Calculated properties

MoNbTe4 [P-6m2], V substituting for Mo, 1 in 4 | rev-vdW-DF2 | substitution energy: -0.03 eV
Cu2SnBi [P-6m2, #187], Cd_Sn, 1 in 8 | PET-MAD-S 1.6 (machine-learned potential) | substitution energy: 0.18 eV
CoNiSi [F-43m, #216], Bi_Si, 1 in 8 | PBEsol | substitution energy: 1.98 eV
TaSiC2 [P3m1, #156], N_C (site 1 of 6), 1 in 24 | PBE | substitution energy: -0.90 eV
GaAl2N3 [Cmc2_1, #36], Hg_Ga, 1 in 4 | PBE | substitution energy: 5.26 eV
Ge2Si [Imma, #74], Al_Ge (next to 4 Ge), 1 in 20 | PW91 (remark: doubtful: it includes the strain energy of another functional's geometry) | substitution energy: 0.33 eV
MnPS3 [C2/m, #12], Ge_Mn, 1 in 6 | PET-OMat-S (machine-learned potential) (remark: doubtful: it includes the strain energy of another functional's geometry) | substitution energy: 0.81 eV
In2PSb [R3m], Pb substituting for In (next to 1 P and 3 Sb), 1 in 14 | PET-MAD-S 1.6 (machine-learned potential) | substitution energy: 0.96 eV